Formula & Space group & Functional & Formation energy from the elements [eV/atom] \\
\hline
Na8Pd9Pb3 & C2/m & r2SCAN meta-GGA & -0.17 \\